Computed values

## HfTeSe4, yttrium incorporated on the hafnium sublattice in a sheet, with 25% yttrium
r2SCAN results
workfunction: 6.05 eV

## MgSc2TaN4 (P2/m), molybdenum incorporated on the tantalum sublattice, 1 of 4 replaced
r2SCAN+SOC results
average DOS within approximately ±0.4 eV of the Fermi level: 0.166 states/eV per atom